Simulation summary

Compound; Symmetry; Case; Functional; Remark; Result
AlNi4; -; slab model of the (001) surface, thickness ~7 Å, In replacing the outermost Al atoms; DFT-HSE06; -; calculated band gap 0.0 eV
SrAu2SiSe4; I222; Sb substituting for Se, 6.25% Sb; DFT-r2SCAN; -; "lattice constant a 6.678 Å; lattice constant b 7.832 Å; lattice constant c 8.221 Å; mean distance from the doped site to its 2 nearest neighbours 2.567 Å; change in volume per atom -0.055 %"
MgBe2N2; P-3m1; (10-11) surface, 11.4 Å film; HISS; -; calculated smallest direct gap 4.140 eV
Ga4CoCa; Cmcm; -; DFT-HSE06; -; formation energy -0.3 eV per atom
half-Heusler BiPdYb; -; (110) slab, 11.7 Å thick film; BLYP; 4f levels left out; calculated band gap 0.0 eV
CoPdNi3; R3m; (11-20) surface, 7.6 Å film; DFT-PBEsol; -; "density of states within about 0.2 eV of the Fermi level 1.441 states/eV per atom; spin polarisation near the Fermi level -75.59 %; largest spin moment on one atom 1.953 μB"
ordered Mg0.5Zn0.5Se; P1; Ga_Zn defect (site 2 of 3), sublattice concentration 1/6; DFT-r2SCAN; doubtful; "net spin moment of the cell 0.333 μB; largest spin moment on one atom 0.090 μB"
AgLuCs2Cl6; Fm-3m; -; optB88-vdW; -; "calculated widest gap near the Fermi level 3.708 eV; calculated gap between filled and empty levels 3.708 eV"
Mg2SeTe; P4/mmm; Sb substituting for Se, 6.25% Sb; DFT-PBEsol; -; "net spin moment of the cell 1 μB; largest spin moment on one atom 0.203 μB"
Ga2NiBa; R-3m; (10-10) slab, 6.0 Å thick film; DFT-r2SCAN; doubtful; density of states within about 0.2 eV of the Fermi level 0.708 states/eV per atom
Sn2Hf2S5Se3; P3m1; -; HSE06+D3(BJ); -; "calculated widest gap near the Fermi level 1.336 eV; calculated gap between filled and empty levels 1.336 eV"
ScRu4Sn3; I4/mmm; (100) surface, 9.0 Å film; DFT-PBEsol; doubtful; density of states within about 0.2 eV of the Fermi level 0.792 states/eV per atom
Ga4BAs3Sb2; R3m; (11-20) slab, 8.0 Å thick film; DFT-HSE06; -; calculated smallest direct gap 1.337 eV
TiPd; P4/mmm; (110) surface, 21.7 Å film; DFT-HSE06; doubtful: it includes the strain energy of another functional's geometry; surface energy 2.0 J/m²
Al2Ti6O; P-3m1; (0001) slab, 9.3 Å thick film; SCAN; doubtful: it includes the strain energy of another functional's geometry; surface energy 2.4 J/m²
Rb2CuAuCl2Br4; I4/mmm; Te substituting for Br, 1 in 12; DFT-r2SCAN; -; substitution energy 1.9 eV
Ag2BeI4; I-42m; (101) slab, 5.6 Å thick film; HISS; -; calculated band gap 4.4 eV
Fe2AlB2; P4/mbm; (100) surface, 8.3 Å film; HISS; -; magnetic moment 0.8 μB per atom
Ta2Sr2O7; Cmcm; H_O defect (site 4 of 5), sublattice concentration 1/28; MACE-MPA-0 (machine-learned potential); -; substitution energy 4.6 eV
AlCu2Co2; R-3m; -; EAM (force field); -; bulk modulus 108 GPa
AgPdSr2; P4/mmm; -; PET-OMAD-S (machine-learned potential); -; "elastic constant C44 19.32 GPa; Poisson's ratio (Hill average) 0.288; longitudinal speed of sound in a polycrystal 3.244 km/s; transverse speed of sound in a polycrystal 1.770 km/s; elastic Debye temperature 197.6 K"
ordered Hf0.5Ti0.5Ni2; F-43m; -; DFT (LDA); -; density of states within about 0.4 eV of the Fermi level 1.188 states/eV per atom
Ta2VC2Si; I4mm; neutral Si-on-Ta antisite (5-fold site), 30-atom cell, from the pure elements; r2SCAN-L; doubtful: it includes the strain energy of another functional's geometry; formation energy 3.6 eV
SnInAu; P42/mmc; Al_Sn defect, sublattice concentration 1/8; DFT-r2SCAN; -; density of states within about 0.4 eV of the Fermi level 0.337 states/eV per atom
CsNaZnS2; -; (001) film, about 8 Å thick (on the ordered crystal's own axes), with Te for the outermost S; BLYP; -; ionization energy 4.3 eV
CoCaAsO4F; C2/c; -; DFT-r2SCAN; -; "calculated widest gap near the Fermi level 1.659 eV; calculated gap between filled and empty levels 1.659 eV"
NbTaCN; P3m1; V_Nb^{0} defect (site 3 of 3), simulation box of 48 atoms; rev-vdW-DF2; -; density of states within about 0.4 eV of the Fermi level 0.350 states/eV per atom
Au10IrAg; P-1; -; DFT-r2SCAN; -; volume 17 Å³ per atom
Zn2CdSe2Te; Cm; V_Zn^{0} defect (site 3 of 4), 36-atom cell, chemical potentials of the pure elements; DFT-HSE06; doubtful: it includes the strain energy of another functional's geometry; formation energy 4.0 eV
AlCr4V; -; slab model of the (101) surface, film thickness ~8 Å; DFT-r2SCAN; doubtful; magnetic moment 0.5 μB per atom
MoCuAl10; P-1; -; r2SCAN+SOC; -; density of states within about 0.4 eV of the Fermi level 0.469 states/eV per atom
CuAg3; P4/nmm; (100) slab, 8.5 Å thick film; DFT-HSE06; -; calculated band gap 0.0 eV